{"compound": "CaZn2F6", "space_group": "P-31m", "method": "r2SCAN", "Fröhlich polaron constant α of conduction electrons": 3.82, "E_b (electron polaron) [meV]": 203, "electron polaron mass [mₑ]": 1.3, "Fröhlich α (holes)": 10.9, "effective longitudinal optical phonon frequency [meV]": 50}
{"compound": "lithium oxide", "space_group": "P4_2/mnm", "system": "T/K = 600", "method": "r2SCAN", "third- to second-order force ratio F_3/F_2 in percent at classical thermal displacements": 28, "% of heat-carrying phonon scattering from 4ph processes": 14, "off-diagonal contribution to lattice thermal conductivity in percent": 9}
{"compound": "KTlO", "space_group": "C2/m", "method": "HSE06 + spin-orbit coupling", "intrinsic carrier conc. (T = 900 K) [cm⁻³]": 1.5e+15}
{"compound": "Sb2O(SO4)2", "space_group": "P4_12_12", "method": "r2SCAN", "axial strain ε_a (%) at a volume strain of 1%": 0.17, "axial strain ε_c (%) at a volume strain of 1%": 0.66}
{"compound": "low-temperature Ru2Ge3", "method": "r2SCAN", "frequency ω of the strongest infrared-active mode [cm⁻¹]": 296, "IR intensity of the most intense mode [km/mol]": 557, "total infrared absorption intensity [km/mol]": 4427, "maximum polar-mode LO frequency ω_LO [cm⁻¹]": 347}
{"compound": "lanthanum niobate", "space_group": "P2/c", "method": "r2SCAN", "mean force-constant self-term for La [N/m]": 199, "mean force-constant self-term for Nb [N/m]": 544, "mean force-constant self-term for O [N/m]": 197}
{"compound": "TaPt2", "space_group": "Cmcm", "method": "r2SCAN", "root mean square displacement (RMSD) of Ta along the crystallographic a axis at 298 K [Å]": 0.057, "Ta rms displacement from equilibrium along b, ⟨u_b²⟩^(1/2), at 298 K [Å]": 0.062, "rms displacement of Ta along c at 298 K [Å]": 0.063, "root mean square displacement (RMSD) of Pt along the crystallographic a axis at 298 K [Å]": 0.060, "Pt rms displacement from equilibrium along b, ⟨u_b²⟩^(1/2), at 298 K [Å]": 0.078, "rms displacement of Pt along c at 298 K [Å]": 0.084}
{"compound": "Ba2InBiO", "space_group": "P2_1/m", "method": "r²SCAN+rVV10", "square root of the per-axis mean-square displacement (MSD) of Ba at 0 K [Å]": 0.042, "square root of the per-axis mean-square displacement (MSD) of In at 0 K [Å]": 0.043, "square root of the per-axis mean-square displacement (MSD) of Bi at 0 K [Å]": 0.038, "square root of the per-axis mean-square displacement (MSD) of O at 0 K [Å]": 0.065}